orthorhombic K₃TeCl in Pnma by r2SCAN+rVV10 => net magnetic moment μ 0.00 μB per atom
orthorhombic TlNa₃Rb in Cmmm by r2SCAN+rVV10 (remark: the magnetic order is undecided) => net magnetic moment μ 0.00 μB per atom